Ga2Al2N3Sb (space group #156) / PET-OMat-S (machine-learned potential) / shear modulus (Hill average) 41.40 GPa / Young's modulus (Hill average) 108.8 GPa / elastic constant C11 216.5 GPa / elastic constant C12 87.28 GPa / elastic constant C13 29.44 GPa / elastic constant C33 173.6 GPa
zinc blende ZnO / PET-OMAD-S (machine-learned potential) / shear modulus (Hill average) 38.50 GPa / Young's modulus (Hill average) 106.0 GPa / elastic constant C11 169.1 GPa / elastic constant C12 129.8 GPa / elastic constant C44 60.27 GPa [measured: ZnO (P63mc): Young's modulus = 127 GPa; ZnO (zincite, P63mc): shear modulus = 46.3 GPa (single crystal, 298 K, constant electric field)]
Hg4TeSeS2 (space group #8) / Stillinger-Weber (force field) / shear modulus (Hill average) 18.99 GPa / Young's modulus (Hill average) 51.16 GPa / Poisson's ratio (Hill average) 0.347 / longitudinal speed of sound in a polycrystal 3.180 km/s / transverse speed of sound in a polycrystal 1.540 km/s / elastic Debye temperature 170.1 K
MnFeCo3Pd3 (space group R-3m) / PET-OMat-S (machine-learned potential) / shear modulus (Hill average) 70.98 GPa / Young's modulus (Hill average) 185.5 GPa / elastic constant C11 279.2 GPa / elastic constant C12 116.7 GPa / elastic constant C13 85.36 GPa / elastic constant C33 307.8 GPa
V2MnCoP2 (space group #160) / MACE-MPA-0 (machine-learned potential) / shear modulus (Hill average) 52.30 GPa / Young's modulus (Hill average) 145.1 GPa / elastic constant C11 294.6 GPa / elastic constant C12 186.4 GPa / elastic constant C13 178.5 GPa / elastic constant C33 267.3 GPa
TiTaAl2 (space group C2/m) / MACE-MPA-0 (machine-learned potential) / shear modulus (Hill average) 66.87 GPa / Young's modulus (Hill average) 175.1 GPa / Poisson's ratio (Hill average) 0.309 / longitudinal speed of sound in a polycrystal 5.800 km/s / transverse speed of sound in a polycrystal 3.049 km/s / elastic Debye temperature 400.2 K
CoCu (space group Fd-3m) / MEAM (force field) / shear modulus (Hill average) 67.76 GPa / Young's modulus (Hill average) 182.3 GPa / highest zone-centre vibration of the computed cell 242.6 cm⁻¹ / energy relative to the R-3m order 3.262 meV/atom / Poisson's ratio (Hill average) 0.345 / longitudinal speed of sound in a polycrystal 5.717 km/s
normal spinel magnesium gallium oxide / MACE-MPA-0 (machine-learned potential) / shear modulus (Hill average) 72.90 GPa / Young's modulus (Hill average) 189.8 GPa / energy relative to the Imma structure 6.51 meV/atom / Poisson's ratio (Hill average) 0.302 / longitudinal speed of sound in a polycrystal 7.146 km/s / transverse speed of sound in a polycrystal 3.809 km/s